First-principles data

r2SCAN+rVV10 run on a-SiO2 with 4.1 surface OH sites per nm², band of the scissor of CH2 bonded to C and N (mixed with the antisymmetric deformation of CH3 bonded to C; 2 modes per cell) at the reacting site after the step O-H* + O-Hf(NEtMe)3* → (O)2Hf(NEtMe)2* + HNEtMe (earlier: Hf(NEtMe)4 binds at O-H and loses NEtMe as HNEtMe), computational cell 1.5 nm² in area (remark: one small patch, and a learned potential made the glass; the product may have lower forms) finished: contribution of the assigned motion to the band = 55 %
r2SCAN+rVV10 run on bare α-Al2O3(0001), band of the rock of CH3 bonded to N (mixed with the antisymmetric deformation of CH3 bonded to N; the highest in wavenumber of 3 such; one mode per cell) at the reacting site after the step SiMe3(NMe2) → SiMe3* + NMe2*, 1.4 nm² cell (remark: the product may have lower forms) finished: contribution of the assigned motion to the band = 66 %
r2SCAN+rVV10 run on pristine m-HfO2(-111) surface, band of the antisymmetric deformation of CH3 bonded to N (mixed with the umbrella of CH3 bonded to N; the higher in wavenumber of 2 such; 2 modes per cell) at the reacting site after the step SiMe3(NMe2) → SiMe3* + NMe2*, computational cell 1.3 nm² in area (remark: the product may have lower forms) finished: contribution of the assigned motion to the band = 70 %
r2SCAN+rVV10 run on otherwise H-covered Si(001)-2×1, band of the bend of H bonded to two Si (mixed with the bend of SiH bonded to two Si; the higher in wavenumber of 2 such; one mode per cell) at the reacting site after the step Cl* + H* → HCl(g) (with both atoms from the first of two neighbouring top atoms that aren't dimerised (SiH-Cl and SiH-H); each site atom also has an outer H), 2.4 nm² cell (remark: the product may have lower forms) finished: contribution of the assigned motion to the band = 64 %